Calculated properties

## MoNiRuW (No. 47)
r2SCAN meta-GGA results
unscreened plasma frequency: 6.14 eV
Fermi velocity vF (rms): 5.61 ×10⁵ m/s
resistivity–mean free path product (ρλ): 8.37 ×10⁻¹⁶ Ω m²
lowest plasma frequency ωp: 5.96 eV
maximum Drude plasma frequency: 6.31 eV
ρλ product along the best axis: 7.89 ×10⁻¹⁶ Ω m²

## LaNi2Sn2 (P4/nmm)
r2SCAN meta-GGA results
ε2^inter(3 eV): 9.0
ε2^inter(5 eV): 7.7